| Crystal | Symmetry | System | Theory | Formation energy per atom [eV per atom] |
|---|---|---|---|---|
| Ta8Pd36Ag4C | P4mm, #99 | NM calculation | r2SCAN | -0.3 |